DFT results

We ran DFT (r2SCAN) on Gd2O3 (Ia-3) (at 300 K) and found that its lattice thermal conductivity κL is 11 W m⁻¹ K⁻¹ and its phonon thermal diffusivity is 4.9 mm²/s. Experimentally, it has a thermal conductivity of 0.1 W/(cm K). We ran DFT (r2SCAN) on InPO4·2H2O (P21/c) (at 300 K) and found that its κ_lat (a axis) is 2.3 W m⁻¹ K⁻¹ and its κL along b is 2.2 W m⁻¹ K⁻¹. We ran r2SCAN+U on A-site-ordered perovskite NdCu₃Fe₄O₁₂ (temperature: 600 K) and found that its lattice thermal conductivity κL is 5.1 W m⁻¹ K⁻¹, its lattice thermal conductivity κL for 100 nm grains is 3.6 W m⁻¹ K⁻¹ and its phonon thermal diffusivity is 1.3 mm²/s. We ran DFT (r2SCAN) on NaHF₂ (sodium bifluoride) (R-3m) (temperature: 300 K) and found that its lattice thermal conductivity κL is 6.7 W m⁻¹ K⁻¹, its kL (no isotope scattering) is 6.8 W m⁻¹ K⁻¹, its lattice thermal conductivity κL for 100 nm grains is 5.6 W m⁻¹ K⁻¹, its phonon thermal diffusivity is 2.8 mm²/s and its heat-capacity-weighted anharmonic linewidth-to-frequency ratio in percent is 3.8.